Calculations on PtAuAl in Cmmm, orthorhombic (periodic 1/1 multilayer) with PET-OMat-S (machine-learned potential) yield a bulk modulus B of 144 GPa.
With r²SCAN, we obtain for TiNbAl2 in P4/mmm (1 + 1 superlattice) a bulk modulus B of 137 GPa.
With r²SCAN, we obtain for HfSb2 in P4/nmm, tetragonal a bulk modulus B of 93 GPa.
With PET-OMat-S (machine-learned potential), we obtain for Ni2Pd2Si in Cmm2 (2 + 2 superlattice) a bulk modulus B of 163 GPa.
Calculations on ordered Sc0.5In0.5N in Pmn2_1, orthorhombic (periodic 2/2 multilayer) with PBEsol yield a bulk modulus B of 141 GPa.
Calculations on ScInTe2 in R3m, rhombohedral with PET-OMat-S (machine-learned potential) yield a bulk modulus B of 31 GPa.
Calculations on PdTeSe in P-3m1 (2 + 2 superlattice) with rVV10 yield a bulk modulus B of 57 GPa.
With PBEsol, we obtain for zinc-blende HgSe in F-43m, cubic a bulk modulus B of 51 GPa. As measured, it has a bulk modulus of 48.3 GPa.
Calculations on B1 YN with PET-OMat-S (machine-learned potential) yield a bulk modulus B of 154 GPa.
Calculations on HfNbCS in P-6m2, hexagonal with PET-OMAD-S (machine-learned potential) yield a bulk modulus B of 181 GPa.
With MACE-MPA-0 (machine-learned potential), we obtain for ordered YSn0.5Ge0.5 in C2/m, monoclinic (periodic 2/2 multilayer) a bulk modulus B of 68 GPa.
Calculations on CoNi3S4 in P-43m, cubic with PBEsol yield a bulk modulus B of 61 GPa.
Calculations on ScCuSi in P63/mmc with SevenNet-0 (machine-learned potential) yield a bulk modulus B of 99 GPa.
Calculations on Ti2Si in P4/nmm, tetragonal with r²SCAN yield a bulk modulus B of 137 GPa.
Calculations on SnGeO4 in P-421m (2 + 2 superlattice) with HSE06 yield a bulk modulus B of 226 GPa.
With SevenNet-0 (machine-learned potential), we obtain for Zr6Ga2CN in Amm2 (2 + 2 superlattice) a bulk modulus B of 118 GPa.